First-principles data

Calculations on TbCrO4 [I41/a] (u: 9.0, double counting: following, kelvin: 600) with PBEsol+DMFT at 600 K with U = 9 eV, paramagnetic (remark: 4f levels left out; 4f moments left out) yield a DMFT-calculated electronic gap of the paramagnet of 0.0 eV, a largest long-lived local moment along one axis in paramagnetic DMFT of 1.0 μ_B and a largest equal-time local moment along one axis in DMFT of 1.80 μ_B.